Simulation summary

formula & theory & remark & result \\
\hline
amorphous Si0.63La0.37O1.81 & r²SCAN+rVV10 & a learned potential made the glass & density ρ 4.082 g/cm3; modulus of elasticity 71.7 GPa; average coordination number of the cations 5.20; average bond length d_avg 2.086 Å; energy of formation from the elements -3.29 eV/atom \\
amorphous Hf0.78Si0.17Al0.05Ox & r²SCAN with HSE06's shift & a learned potential made the glass & calculated Tauc gap energy ET 5.65 eV; real part of the refractive index at 633 nm 1.993 \\
amorphous Co0.86P0.14 & r²SCAN & a learned potential made the glass & density ρ 8.361 g/cm3; ⟨CN⟩ 12.3; average bond length d_avg 2.493 Å; energy of formation from the elements -0.0357 eV/atom \\
amorphous Se0.33Ge0.25Te0.22Sb0.2 & r²SCAN+rVV10 & a learned potential made the glass & density ρ 5.184 g/cm3; modulus of elasticity 22.8 GPa; ⟨CN⟩ 2.77; average bond length d_avg 2.627 Å; energy of formation from the elements -0.0800 eV/atom \\
amorphous Ti0.85Nb0.09Pb0.06Ox & r²SCAN with HSE06's shift & a learned potential made the glass & calculated Tauc gap energy ET 3.92 eV; real part of the refractive index at 633 nm 2.392 \\
amorphous 37Ta$_{2}$O$_{5}$–35Al$_{2}$O$_{3}$–28La$_{2}$O$_{3}$ (mol%) & HSE & a learned potential made the glass & calculated electronic gap counting tail states 5.08 eV \\
amorphous Ta0.69Nb0.16Zr0.15O2.43 & r²SCAN with HSE06's shift & a learned potential made the glass & calculated Tauc gap energy ET 4.46 eV; real part of the refractive index at 633 nm 2.154 \\
amorphous silicon-carbon-nitrogen (35 at.% Si, 49 at.% C and 16 at.% N, 2.372 g/cm3) & r²SCAN with HSE06's shift & a learned potential made the glass; this method failed a lab check: refractive index & real part of the refractive index at 633 nm 2.568 \\
amorphous N50Si40H10 at 2.957 g/cm³ & r²SCAN & a learned potential made the glass & static dielectric constant ε0 8.90 \\
amorphous Fe0.65Nb0.2B0.15 & r²SCAN & a learned potential made the glass & density ρ 7.729 g/cm3; ⟨CN⟩ 12.1; average bond length d_avg 2.580 Å; energy of formation from the elements 0.0646 eV/atom \\
amorphous silicon lanthanum strontium oxynitride (Si0.54La0.4Sr0.06O1.491N0.166) & r²SCAN & a learned potential made the glass & static dielectric constant ε0 12.8 \\
amorphous zinc indium tin oxide (In/(Zn+In+Sn) = 0.3, Sn/(Zn+In+Sn) = 0.09) & r²SCAN & a learned potential made the glass & static dielectric constant ε0 14.1 \\